polar orthorhombic (Pca21) Hf0.5Zr0.5O2 with Y on 6.25% of the cation sites and compensating vacancies on 1.56% of the O sites, (111) film at 0% biaxial strain, one quasi-random Hf15Zr15Y2O63 cell
functional: r2SCAN+rVV10
Bader charge of Y (average): 2.24 e
Bader charge of Hf (average): 2.73 e
Bader charge of Zr (average): 2.69 e
Bader charge of O (average): -1.36 e

amorphous HfAl2O5, one H2O molecule, at one cell's lowest site, centred 0.94 Å from the nearest atom of the undisturbed glass, closest contact H to O 1.38 Å, at rest
functional: r2SCAN+rVV10
remark: a learned potential made the glass; bonds of the glass change; for the intact gas, which may also react with the glass; counted from a lower form of the glass
7th highest harmonic frequency of the guest (host atoms fixed): 460 1/cm
8th highest harmonic frequency of the guest (host atoms fixed): 340 1/cm
9th highest harmonic frequency of the guest (host atoms fixed): 310 1/cm

thermal ALD of Ir on Ir(211) from Ir(acac)(CO)2, then NH3, doses: 10 Pa for 2 s then 100 Pa for 10 s, with 5 s purges, acac: acetylacetonate
functional: a mean-field microkinetic model on optB88-vdW//rev-vdW-DF2 (worse than guessing on published processes)
remark: this model missed its lab check; every site acts as a step edge in the model; the precursor already loosens a ligand as it lands; the model has no sink for the precursor's carbon, so any that stays limits growth
minimum temperature of the ALD window, scanned from 50 to 400 °C: 275 °C

RP-phase Sr2TiO4 with 4 Pb_Sr per 4 f.u., lowest arrangement found, stress-free, space group P21/m, the ideal Ruddlesden-Popper cell's axes a ≤ b
functional: DFT (LDA)
remark: the same calculation in PBEsol on the r2SCAN+rVV10 structure missed its lab check
ion-clamped dielectric constant in the a direction: 6.56
b-axis optical permittivity: 6.08
high-frequency dielectric constant along c: 5.86

InGaZnO4 in the amorphous state, O atom (bonded to 1 In, 1 Ga and 1 Zn; 3.40 Å from the defect) at an O vacancy holding one H (charge -1; as H on metal; the missing O was bonded to 3 In and 1 Zn; nearest metals Zn at 1.5 Å, Zn at 1.7 Å, Zn at 1.8 Å, Zn at 2.4 Å and Zn at 3.2 Å)
functional: DFT (r2SCAN)
remark: not checked against measurements; a learned potential made the glass; metals trap two of the electrons, and in HSE06 such forms are almost never as stable as charge +1; includes a lasting rearrangement of the glass; without the cell's charged background, about 0.2 eV higher per unit of positive charge; with the core hole its sign may differ
initial-state chemical shift of the O 1s binding energy from its mean in the defect-free film: -0.28 eV
O 1s binding energy shift in the initial-state approximation, relative to the same atom without the defect: -0.06 eV

a free-standing (-101) film of 6 cation layers cut from monoclinic (P21/c) HfO2, bare
functional: one-shot HSE06 on r2SCAN+rVV10 orbitals and geometries
remark: this method missed its lab check; the k-mesh can miss a band edge
E_vac − E_VBM(bulk) averaged over both surfaces: 7.55 eV

Ta(NMe2)5 adsorbed on bare rutile SnO2(110), molecular adsorbate, areal density 0.78 nm⁻²
functional: r2SCAN+rVV10
remark: partly dissociated, with a bond stretched by over 18%; the gap nearly closes, so it's sensitive to the cell and method
d_min(N_ads-Sn_surf): 2.29 Å
d_min(Ta_ads-O_surf): 2.12 Å
largest Ta-N bond length change, adsorbed minus free molecule: 0.472 Å
largest C-N bond length change, adsorbed minus free molecule: 0.037 Å
largest C-H bond length change, adsorbed minus free molecule: -0.016 Å

wurtzite Al0.75Sc0.25N doped with 8.33% Ga on the cation sites, (0001) growth plane, 0% biaxial strain, disorder represented by a single quasi-random Al32Sc12Ga4N48 supercell
functional: r2SCAN+rVV10
mean Z*⊥(Al), perpendicular to c: 2.61 e
mean BEC of Al along c: 2.73 e
mean Z*⊥(Ga), perpendicular to c: 2.65 e
mean BEC of Ga along c: 2.76 e
mean Z*⊥(Sc), perpendicular to c: 2.99 e
mean BEC of Sc along c: 3.25 e